tetragonal ZnSnN2 [P-4m2] was studied in hybrid DFT (HSE06), where its average volume per atom equals 13.4 Å^3/atom.
Within DFT (r2SCAN), tetragonal Li18BeCl20 [P-42m] is found to have an average volume per atom of 20.6 Å^3/atom.